Within TPSS, MgCd₂Hg₂Te₅ (space group Imm2) is found to have an electron effective mass m* of 0.05 m₀.
Within r2SCAN, Li₄OBr₂ (space group I4/mmm) is found to have an electron effective mass m* of 0.45 m₀.
Within r2SCAN, moganite (SiO₂) (biaxial ε∥ = -0.8%, (010) plane) is found to have an electron effective mass m* of 0.49 m₀. Experiment gives SiO2 (amorphous) an electron mass of 0.5 m_e (film, tunnelling effective mass, thermally grown thin oxide, Fowler-Nordheim tunnelling).
Within TASK, hexagonal HgO (uniaxial [112̄0] strain of +2%) is found to have an electron effective mass m* of 1.12 m₀.
Within PBEsol, V₂MoO₈ (space group Cmm2) (biaxial ε∥ = -1%, (010) plane) is found to have an electron effective mass m* of 0.90 m₀.
Within r2SCAN, HgZn₅STe₃Se₂ (space group Pm) is found to have an electron effective mass m* of 0.10 m₀.
PdPtSe₂O₆ (space group P1̄) (uniaxial [001] strain of -1%) was studied in LDA, where its electron effective mass m* equals 1.47 m₀.
K₂PbCd₂Te₄ (space group C2/m) was studied in LMBJ (remark: doubtful), where its electron effective mass m* equals 0.45 m₀.